Computed values

r2SCAN gives the (0001) surface of SrBiTaO$_{6}$ (P$\bar{3}$1c) (outermost layer a half layer of Sr, subsurface 3 O) an out-of-plane displacement of outer strontium atoms (positive away from the slab centre) of -0.55 Å.

r2SCAN predicts that diffusion of the Al$_{\mathrm{Hf}}$-V$_{\mathrm{Hf}}$ complex in hafnium oxide (monoclinic, net charge -5) (remark: The guest and the vacancy have formal charges of one sign, so they may repel, and be kept together only by the definition; this method missed its lab check) has a migration energy E$_{m}$ parallel to [0 0 1] of 2.05 eV.